Calculated properties

With DFT (PBE), we obtain for TaW₂Mo₂C₅ (No. 156) (+1.5% shear strain between [1-100] and [0001]) an average nearest-neighbor distance ⟨d_NN⟩ of 2.189 Å, a shortest Mo–X distance (X in the first shell) of 2.163 Å and a maximum distance from Mo to its first-shell neighbors of 2.233 Å. Calculations on Zr3Co3Ge2Si (P-6) (on the lattice of Ti3Co3Ge2Si) with DFT (PBEsol) yield an average nearest-neighbor distance ⟨d_NN⟩ of 2.414 Å and a ⟨d_NN⟩ (Zr site, 15-fold coordination) of 2.833 Å. With DFT (PBEsol), we obtain for WOS (No. 65) (+2% uniaxial strain along [100], other dimensions held) an average nearest-neighbor distance ⟨d_NN⟩ of 2.138 Å, a shortest S–X distance (X in the first shell) of 2.334 Å and a maximum distance from S to its first-shell neighbors of 2.371 Å. Calculations on SnSiO₄ (No. 164) (on the lattice of TiSiO4) with r2SCAN meta-GGA yield an average nearest-neighbor distance ⟨d_NN⟩ of 1.687 Å and a ⟨d_NN⟩ (Sn site, 4-fold coordination) of 1.830 Å. Calculations on Li₂AuGe (No. 216) (on the lattice of Li2AuSn) with DFT (PBEsol) yield an average nearest-neighbor distance ⟨d_NN⟩ of 2.793 Å and a ⟨d_NN⟩ (Ge site, 8-fold coordination) of 2.793 Å. With DFT (PBE), we obtain for TaVO5 (Pmc21) (on the lattice of TaNbO5) an average nearest-neighbor distance ⟨d_NN⟩ of 1.798 Å and a ⟨d_NN⟩ (V site, 5-fold coordination) of 1.832 Å. Calculations on Hf₂CN (No. 123) (on the lattice of Ti2CN) with DFT (PBE) yield an average nearest-neighbor distance ⟨d_NN⟩ of 2.143 Å and a ⟨d_NN⟩ (Hf site, 6-fold coordination) of 2.144 Å. Calculations on Sn₄S₂SeTe (No. 6) (on the lattice of Ge4S2SeTe) with rev-vdW-DF2 yield an average nearest-neighbor distance ⟨d_NN⟩ of 2.685 Å and a ⟨d_NN⟩ (Sn site, 3-fold coordination) of 2.727 Å. Calculations on YSc₂N₃ (No. 123) (+1.5% biaxial strain in the (100) plane, other dimensions held) with DFT (PBEsol) yield an average nearest-neighbor distance ⟨d_NN⟩ of 2.267 Å, a shortest Sc–X distance (X in the first shell) of 2.203 Å and a maximum distance from Sc to its first-shell neighbors of 2.415 Å. With r2SCAN meta-GGA, we obtain for PbHfO₃ (lead hafnium oxide) (No. 99) (on the lattice of PbTiO3) an average nearest-neighbor distance ⟨d_NN⟩ of 2.068 Å and a ⟨d_NN⟩ (Hf site, 5-fold coordination) of 1.984 Å. With DFT (PBEsol), we obtain for a 2D form of GeSb₂STe₃ (-1.6% uniaxial strain along a shortest lattice vector) an average nearest-neighbor distance ⟨d_NN⟩ of 2.865 Å, a vertical distance between the top and bottom atoms of 10.50 Å, a shortest Ge–X distance (X in the first shell) of 2.763 Å, a maximum distance from Ge to its first-shell neighbors of 2.780 Å and an in-plane lateral strain of 0.377 %. Calculations on TaPtSe₄ (No. 10) (on the lattice of TaPtS4) with PBE+D3(BJ) yield an average nearest-neighbor distance ⟨d_NN⟩ of 2.531 Å and a ⟨d_NN⟩ (Se site, 3-fold coordination) of 2.545 Å. Calculations on WVSe4 (P-6m2) (on the lattice of WMoSe4) with PBE+D3(BJ) yield an average nearest-neighbor distance ⟨d_NN⟩ of 2.508 Å and a ⟨d_NN⟩ (V site, 6-fold coordination) of 2.481 Å. With r²SCAN+rVV10, we obtain for a 2D form of GeSc₂Se₄ (-1.5% biaxial strain in its plane) an average nearest-neighbor distance ⟨d_NN⟩ of 2.613 Å, a vertical distance between the top and bottom atoms of 10.71 Å, a shortest Ge–X distance (X in the first shell) of 2.569 Å and a maximum distance from Ge to its first-shell neighbors of 2.569 Å. With DFT (PBE), we obtain for NaLiV2O4 (P-3m1) (on the lattice of NaLiNb2O4) an average nearest-neighbor distance ⟨d_NN⟩ of 2.144 Å and a ⟨d_NN⟩ (V site, 6-fold coordination) of 2.089 Å. With DFT (PBE), we obtain for Cr₂MoN₃ (No. 190) an average nearest-neighbor distance ⟨d_NN⟩ of 2.078 Å, a unit-cell edge length a of 4.808 Å and a lattice parameter c of 5.367 Å.